Simulation summary

When a chromium dopant on a cobalt site in Ba2H6CoO6 (space group P21/c, monoclinic) (1 of 4 replaced) is calculated with DFT-r2SCAN, the net spin moment of the cell is 13 μB and the largest spin moment on one atom is 3.028 μB.
We ran DFT-PBEsol on Si substituting for Ga in GaAl3PAs3 (space group R3m) (1 in 4) (remark: doubtful) and found that its net spin moment of the cell is 0.001 μB and its largest spin moment on one atom is 0.000 μB.
When a neutral cadmium vacancy (site 4 of 4) in Cd6SSe5 (space group R3, rhombohedral) (24 atoms per supercell) is calculated with DFT-r2SCAN (remark: doubtful: the moment doesn't fit the electron count, so bands are partly filled on this k-mesh), the net spin moment of the cell is 1.482 μB and the largest spin moment on one atom is 0.253 μB.
When a neutral N vacancy (next to 3 Al and 3 Ga) in GaAl2N3 (space group P-3m1) (24-atom cell) is calculated with DFT-PBEsol (remark: doubtful), the net spin moment of the cell is 0.122 μB and the largest spin moment on one atom is 0.006 μB.